Simulation summary

r²SCAN run on orthorhombic Pd-Ni compound PdNi in Pmmn, no. 59, spins antiparallel between neighbouring (010) planes (remark: doubtful: it includes the strain energy of another functional's geometry) finished: energy with respect to the ferromagnetically initialized state = 80.33 meV per Ni atom
GGA-PBEsol run on cubic Fe in Fm-3m, no. 225 finished: D(E) averaged from about 0.2 eV below to about 0.2 eV above EF = 1.638 states/eV per atom, mean Fermi velocity ⟨vF⟩ = 3.777 10⁵ m/s, spin polarization near the Fermi level = -8.26 %, Voigt–Reuss–Hill shear modulus = 188.6 GPa, polycrystalline Young's modulus (Hill) = 467.1 GPa, elastic tensor component C11 = 451.8 GPa [experimental value: Fe (bcc, Im-3m): shear modulus = 81.6 GPa, Young's modulus = 200 GPa (average)]